Computed values

[LDA] C4 Co1 Sc3(100) (Immm), 8.4 Å thick layer: surface energy σ = 2.60 J/m²
[PBEsol] Bi2 Li3 Y1(10-10) (P-3m1), 12.1 Å thick layer (remark: doubtful: it includes the strain energy of another functional's geometry): surface energy σ = 0.88 J/m²
[PBEsol] N1 Na1 O2(100) (Imm2), 7.1 Å thick layer: surface energy σ = 0.18 J/m²
[PBEsol] Cu3Zn (Pmmm), (110) surface, 8.4 Å film: surface energy σ = 1.39 J/m²
[PBE] osbornite (TiN), (110) surface plane, 7.5 Å thick layer: surface energy σ = 2.67 J/m²
[PET-MAD-S 1.6+D3(BJ) (machine-learned potential)] rock-salt CaS(001), 11.3 Å thick layer: surface energy σ = 0.66 J/m²
[PET-OMat-S (machine-learned potential)] In1 N4 Sc1 Y2(110) (P4mm), 4.7 Å thick layer: surface energy σ = 0.82 J/m²
[PBE] K2 O7 Pb2 Si2(10-10) (P-3), 14.9 Å thick layer: surface energy σ = 0.45 J/m²